As2BaSi (space group I-42d) by r²SCAN+rVV10 → distance to the next valence band 1.17 eV
BaNd2O4 (space group Pnma) by r2SCAN → distance to the next valence band 0.00 eV
Br6CdCsIn (space group P312) by r²SCAN+rVV10 → distance to the next valence band 0.00 eV
Ca4N2Se (space group Cmcm) by r2SCAN → distance to the next valence band 0.00 eV
Na3PaS4 (space group P2/c) by r2SCAN → distance to the next valence band 0.00 eV
Cs2MgS4Sn (space group I-4) by r²SCAN+rVV10 → distance to the next valence band 0.00 eV
Cl2HK3O6PtS2 (space group Cmc21) by r2SCAN → distance to the next valence band 0.00 eV
K2PdPo2 (space group Immm) by r²SCAN+rVV10 → distance to the next valence band 0.36 eV
O2Pa2S2Se (space group R-3m) by r²SCAN+rVV10 → distance to the next valence band 0.00 eV
As3NaO12Sn2 (space group R-3c) by r2SCAN → distance to the next valence band 0.03 eV
HO5PSn (space group P-1) by r2SCAN → distance to the next valence band 0.20 eV
BiCl4La3O4 (space group Amm2) by r2SCAN → distance to the next valence band 0.30 eV
Er2MoO6 (space group C2/c) by r2SCAN → distance to the next valence band 0.31 eV
Sr3Ga2P4 (space group C2/c) by r2SCAN → distance to the next valence band 0.31 eV
Cl3Pd (space group C2/c) by r2SCAN → distance to the next valence band 0.00 eV
Ac2MgS6Ti (space group C2/m) by r2SCAN → distance to the next valence band 0.19 eV
Ag2O2Pd (space group Immm) by r2SCAN → distance to the next valence band 0.23 eV
AsNa3 (space group P63cm) by r2SCAN → distance to the next valence band 0.00 eV
K3Se6Sm2Tb (space group C2/m) by r²SCAN+rVV10 → distance to the next valence band 0.00 eV
ordered Rb0.5K0.5SnBi (space group P3m1) by r²SCAN+rVV10 → distance to the next valence band 0.53 eV
CdSiP2 (space group I-42d) by r2SCAN → distance to the next valence band 0.21 eV
K2TlVTe4 (space group I-42m) by r²SCAN+rVV10 → distance to the next valence band 0.03 eV
F6Sr2Zn (space group Cmce) by r2SCAN → distance to the next valence band 0.00 eV
O2SeY2 (space group I4/mmm) by r2SCAN → distance to the next valence band 0.65 eV
Bi3Ca3Dy (space group Cc) by r²SCAN+rVV10 → distance to the next valence band 0.00 eV
BiF5Ge (space group P1) by r2SCAN → distance to the next valence band 0.13 eV
Fr5NpO6 (space group C2/m) by r²SCAN+rVV10 → distance to the next valence band 0.02 eV
BLaMoO6 (space group P21/c) by r2SCAN → distance to the next valence band 0.00 eV
HgRbSmTe3 (space group Cmcm) by r²SCAN+rVV10 → distance to the next valence band 0.09 eV
F6KSb (space group P42/mcm) by r2SCAN → distance to the next valence band 0.00 eV
C21H17AsO (space group P21) by r²SCAN+rVV10 → distance to the next valence band 0.00 eV
Na4S4Si (space group P-421c) by r2SCAN → distance to the next valence band 0.00 eV